Calculated properties

Ta2Sm2O7Cl2 (C2/m), 300 K | DFT (r2SCAN) | median speed (heat carriers along the best direction) 2.4 km/s | median lifetime (heat carriers along the best direction) 6.0 ps